DFT results

RuMo₃Si₈ [Cmmm], +1% strain applied along the [010] axis by PBE -> theoretical energy band gap 0.00 eV
ordered Hf₀.₂₅Ti₀.₂₅Zr₀.₅S₂ [C222] by PBE -> longest Hf–neighbour distance in the first coordination sphere 2.556 Å